First-principles data

r2SCAN gives tetragonal Nb6RuPd [I4/mmm] a spectral extent of optical hyperbolicity of 0.00 eV and an avg. Im ε_inter for λ from 800 to 2500 nm of 74.
r2SCAN+rVV10 predicts that SrAg3Se3 [R-3] has an average QTAIM charge of Ag of 0.29 e, an average QTAIM charge of Sr of 1.48 e and an average QTAIM charge of Se of -0.79 e.